Calculations on the 193Ir Mössbauer spectrum of Nb3Ir4Ga [P4/mmm] with DFT (r2SCAN) yield an average Mössbauer isomer shift (IS) referenced to iridium metal of 0.67 mm/s. With r2SCAN+rVV10, we obtain for Rb3Ag2CaCl9 [P-3m1] a ħω_p of 0.94 eV, an RMS Fermi velocity of 1.85 ×10⁵ m/s, a ρ·λ of 113 ×10⁻¹⁶ Ω m², a min. plasma freq. of 0.60 eV, a highest plasma frequency ω_p in any direction of 1.08 eV and an electrical resistivity times electron mean free path (ρ·λ) for transport along the best axis of 91.7 ×10⁻¹⁶ Ω m². Calculations on CeZnSbO [P4/nmm] with DFT (r2SCAN) yield a Sb quadrupolar coupling magnitude of 46.1 MHz, a Sb NQR frequency ν_NQR (highest line) of 13.8 MHz, an EFG V_zz (O) of -0.24 ×10²¹ V/m², an O quadrupolar asymmetry parameter η_Q of 0.85, an O quadrupolar coupling magnitude of 0.148 MHz and an O NQR frequency ν_NQR (highest line) of 0.040 MHz. Calculations on Ba3Zn4Ga2 [C2/m] with DFT (r2SCAN) yield a density of states at the Fermi level of 0.80 per eV per atom. With r2SCAN+rVV10, we obtain for BiAsO3 [P21/c] a volume of 14.9 Å³/atom. With DFT (r2SCAN), we obtain for Ag5SF4 [I4/m] a C16 of 9.4 GPa. Calculations on Nb5Pd [Cmmm] with DFT (r2SCAN) yield a minimum Nb–Nb interatomic distance of 2.76 Å and a nearest-neighbour bond length d(Nb–Pd) of 2.82 Å. Calculations on C18H12CuS12 [P-1] with r2SCAN+rVV10 yield a density of states at the Fermi level of 0.064 per eV per atom. With DFT (r2SCAN), we obtain for Pd5Pt4 [I4/mmm] a real part of the dielectric function at 633 nm of -23 and an imaginary relative permittivity (2nk) at 633 nm of 17. Calculations on LaMgAg2 [Fm-3m] with DFT (r2SCAN) yield an interband part of Im ε(ω) at a photon energy of 0.5 eV of 32, an interband part of Im ε(ω) at a photon energy of 0.75 eV of 29, an interband part of Im ε(ω) at a photon energy of 1 eV of 25, an interband part of Im ε(ω) at a photon energy of 1.25 eV of 18, an interband part of Im ε(ω) at a photon energy of 1.5 eV of 19 and an interband part of Im ε(ω) at a photon energy of 2 eV of 13. Calculations on Mg2HfRh3 [P-3m1] with DFT (r2SCAN) yield a per-atom electron population of the occupied Hf(5d) states of 2.9, an occupied Hf 5d band center relative to the Fermi level of -3.04 eV, a per-atom electron population of the occupied Rh(4d) states of 8.6 and an occupied Rh 4d band center relative to the Fermi level of -2.45 eV. With DFT (r2SCAN), we obtain for Ca6PtAu5 [Cmmm] a L* value of 78, a redness (a*) of -8, a CIE 1976 b* coordinate of 6 and a metric chroma C*_ab of 10.